Simulation summary

At the DD-RSH-CAM level, Gd on Zr's site in monoclinic ZrO2 [P21/c] (remark: this method missed its lab check; 4f levels left out) shows a transition level above valence band (+1/-1) of 1.58 eV and a transition level below conduction band (+1/-1) of 4.75 eV.
According to hybrid DFT (HSE06), an adatom of H on free-standing monolayer ZrNCl (β) (remark: depends on the cell's size; the carrier is lower when delocalised; the same atoms are lower as another defect; such values missed their lab check) has a transition level above valence band (0/-1) of 3.12 eV, a transition level below conduction band (0/-1) of -0.23 eV and a transition level relative to the vacuum level (0/-1) of -4.31 eV.
At the HISS level, Ti on Hf's site in HfSiO4 [I41/amd] (net spin 1 μB at charge +1 and 0 μB at charge 0) (remark: this method missed its lab check) shows a transition level above valence band (+1/0) of 0.62 eV and a transition level below conduction band (+1/0) of 7.59 eV.
According to HISS, a S_Ge-v_Ge pair in diamond-cubic Ge [Fd-3m] (net spin moment: 1 μB for charge -1, 0 μB for charge -2) (remark: this method missed its lab check) has a transition level above valence band (-1/-2) of 0.66 eV and a transition level below conduction band (-1/-2) of 0.40 eV.